HfSiO4 in I41/amd, P on Si's site next to Ti on Hf's site, charge -2, spin 1/2, about C1 symmetry, nucleus: P with 3 O at 1.56 to 1.59 Å and 1 Si at 2.30 Å, part of the defect, 2.95 Å from the atom with the most spin | HSE06 (remark: the isotropic part lacks core polarization) | eigenvalue of A(³¹P) closest to zero: 0.06 MHz | median-magnitude eigenvalue of A(³¹P): -0.46 MHz | ³¹P HFC Azz (principal value of largest magnitude): 3.00 MHz